Crystal & Symmetry & Theory & Mean atomic volume [A^3/atom] \\
\hline
LaNb$_3$Ga$_2$B$_4$ & C2/c & r2SCAN meta-GGA & 15 \\